Simulation summary

Q: What does hybrid DFT (HSE06) give for CsTmZrSe₄ (space group P-1, #2) (remark: 4f levels left out)?
A: The theoretical lowest direct bandgap is 1.99 eV.

Task: estimate the HSE06+D3 result for BiInF₈ (space group I4/m, #87).
Answer: theoretical lowest direct bandgap 3.67 eV and theoretical density 3.43 g/cm^3

Task: estimate the hybrid DFT (HSE06) result for RbLa₂PS₂ (space group P-3m1, #164).
Answer: theoretical lowest direct bandgap 2.08 eV and bandgap calculated with spin–orbit coupling (SOC) 1.71 eV

Measurements on ZrOS (cubic, P213) find a density of 4.87 g/cm³.
Task: estimate the hybrid DFT (HSE06) result for tetragonal ZrOS (space group P4/nmm).
Answer: theoretical lowest direct bandgap 1.60 eV, bandgap calculated with spin–orbit coupling (SOC) 1.55 eV, theoretical density 5.68 g/cm^3 and energy above the convex hull of competing phases 27 meV atom⁻¹

Q: What does HSEsol give for ScNb₃O₆ (space group P6₃22, #182)?
A: The theoretical lowest direct bandgap is 1.93 eV, the theoretical density is 6.05 g/cm^3 and the energy above the convex hull of competing phases is -70 meV atom⁻¹.

Task: estimate the r²SCANh result for Sr₂PbAl₂O₃ (space group R32, #155).
Answer: theoretical lowest direct bandgap 1.99 eV, bandgap calculated with spin–orbit coupling (SOC) 1.66 eV, theoretical density 5.06 g/cm^3 and energy above the convex hull of competing phases 104 meV atom⁻¹

Q: What does hybrid DFT (HSE06) give for ZnSi₄N₄ (space group P2₁/c, #14)?
A: The theoretical lowest direct bandgap is 1.25 eV.

Q: What does hybrid DFT (HSE06) give for NaSiSe2 (space group P-1)?
A: The theoretical lowest direct bandgap is 2.69 eV and the bandgap calculated with spin–orbit coupling (SOC) is 2.64 eV.